Task: estimate the r²SCAN+rVV10 result for a surface W atom (bonded to 10 W, and to O and C of the adsorbate; level with the adsorbate-free surface's top heavy atom; one of 3 alike) beside the adsorbed product of the step Mo(CO)6 → Mo(CO)5* + CO* on bare W(110) (coverage 0.88 per nm²) (remark: the product may have lower forms).
Answer: shortest bond length W-W 2.68 Å, longest bond length W-W 3.40 Å, bond length W-O (to the adsorbate) 2.11 Å and bond length W-C (to the adsorbate) 2.19 Å